DFT results

AuCs₅O₂Te in P4/mmm
functional: r²SCAN
lowest optical phonon at the zone centre (negative if imaginary): 33.46 cm⁻¹

ordered InP₀.₈Sb₀.₂ in Imm2
functional: HSE06
calculated smallest direct gap: 0.634 eV